Calculated properties

When AlCNb2 MAX phase [P6_3/mmc, hexagonal] is calculated with AM05, the average DOS within approximately ±0.4 eV of the Fermi level is 0.375 states/eV per atom.
We ran SevenNet-0 (machine-learned potential) on the (010) surface of LaSbP2 [Cm] (15.9 Å film) (remark: doubtful: the cells may differ in a second way, such as a distortion that only some of them made, so their differences needn't come from the stated change) and found that its surface energy per unit area is 0.71 J/m2.